According to HSE06 on r2SCAN geometries, an In atom (neighbours O at 2.13, 2.15, 2.17, 2.23, 2.32 and 2.36 Å; nearest metal Zn at 3.15 Å; 5.19 Å from the defect) at an O vacancy holding one H (charge 0; as H on metal; the missing O was bonded to 1 In and 2 Zn; nearest metals In at 1.7 Å, Zn at 2.2 Å, Zn at 2.5 Å, Zn at 2.6 Å and Zn at 3.1 Å) in amorphous In-Zn-O with In:Zn = 1:5 (remark: a learned potential made the glass; this form is never the stable one in HSE06) has a net s spin on the atom (in its PAW sphere) of 0.000 electrons, a net p spin on the atom (in its PAW sphere) of 0.000 electrons and a net d spin on the atom (in its PAW sphere) of 0.001 electrons. According to RPBE, Ta2N [P-3m1] (remark: not checked against measurements) has a ballistic conductance per area (across the (0001) plane) of 0.859 ×10¹⁵ S/m², a ballistic conductance per area (across the (10-10) plane) of 0.681 ×10¹⁵ S/m², a ballistic conductance per area (across the (11-20) plane) of 0.679 ×10¹⁵ S/m², a ballistic conductance per area (across the (10-11) plane) of 0.724 ×10¹⁵ S/m² and a ballistic conductance per area (mean over all planes) of 0.733 ×10¹⁵ S/m². According to rev-vdW-DF2, the band of the bend of OH bonded to Si (mixed with the Si-O stretch of OH bonded to Si; motion of the slab's own bonds; the 3rd highest in wavenumber of 3 such; one mode per cell) at the reacting site after the step O-H* + SiH3(NiPr2) → O-SiH3* + HNiPr2 on amorphous SiO2 with 4.1 OH/nm² (supercell cross-section 1.5 nm²) (remark: such values missed their lab check in r2SCAN+rVV10; one small patch, and a learned potential made the glass; the product may have lower forms; less sure, as it couples to atoms that were held) has a harmonic wavenumber of 862 cm-1. According to G0W0@r2SCAN + r2SCAN relaxation energies, a Re_{Zn} center in ZnInGaO4 [R3m, rhombohedral] (remark: spin-orbit coupling matters here, and is left out; less sure for a partly filled d or f shell; a charge may not be stable; an unsure finite-size correction; the carriers may be the host's own; the host's gap may be too narrow; not converged with the cell's size; not checked against measurements) has a transition level above valence band (+5/+4) of 0.30 eV. At the r2SCAN-D4//rev-vdW-DF2 level, solid Hf(C7H7)(C5H5) (C7H7 has SMILES C1=CC=C[CH-]C=C1) (molecular crystal, space group Pnma, 4 formula units per primitive cell, hypothetical packing copied from the Zr analogue) (remark: the same calculation in rev-vdW-DF2 missed its lab check on differences between like compounds; melting and decomposition are ignored; this method overstates metal-organics' vapor pressures, on average over tenfold; a very soft mode may overstate the entropy and pressure) shows a log10 of the vapor pressure in Pa (25 °C) of -0.7, a log10 of the vapor pressure in Pa (100 °C) of 2.4, a log10 of the vapor pressure in Pa (150 °C) of 3.9, a log10 of the vapor pressure in Pa (200 °C) of 5.0 and a sublimation temperature at a vapor pressure of 1 Torr of 364 K. At the r2SCAN level, (Li, P)-codoped w-AlN with Li on 12.5% and P on 12.5% of cation sites (σ = 0, monodomain, single SQS configuration, Al36Li6P6N48) (remark: the same calculation in r2SCAN+rVV10 missed its lab check) shows a piezoelectric constant d33 of 7.4 pm/V, a piezoelectric constant d31 of -3.0 pm/V, a piezoelectric constant d15 of -3.1 pm/V and a piezoelectric constant d33,f of a clamped film (along c) of 5.33 pm/V. According to r2SCAN-D4/SMD//B3LYP-D4, the aqueous cleavage of the Si-O bond of Si(CH=CH2)(OH)2-OSiH3 (a cluster model of a low-k film or a silane's monolayer) by HF (3 additional explicit H₂O, etchant at 1 mol L⁻¹, associative reaction path) (remark: this method missed its lab check) has a Gibbs energy barrier at 25 °C (largest rise from the reactants or any minimum reached first) of 43.2 kJ/mol and a log10 of the Eyring rate per bond in s⁻¹ (25 °C, 1 mol/L of etchant) of 5.2. According to r2SCAN, a free-standing 0.68 nm thick (110) film of Ir [Fm-3m] (5 atomic layers, 300 K, current along [1-10]) (remark: not checked against measurements; magnetic here, unlike the bulk, perhaps spuriously; functionals differ widely on its moments) has a ballistic conductance per width of 12.9 G₀/nm, a ballistic conductance per cross-sectional area of 1.47 ×10¹⁵ S/m², a ratio to the bulk's ballistic conductance per area of 0.731, a ratio to the bulk's conductivity (at the same constant relaxation time) of 0.571 and a share of the ballistic conductance in the majority spin channel of 52 %.